First-principles data

* CrMn2I6 (C2/m), -0.5% isotropic strain within the (001) plane: rev-vdW-DF2 volume per atom 32.5 Å³/atom
* Zn2GePbP4 (I-4): DFT (r2SCAN) unit cell dimension a 5.585 angstrom, lattice parameter c 11.18 angstrom, ρ_calc 5.089 g/cm^3, average nearest-neighbor distance ⟨dNN⟩ 2.385 angstrom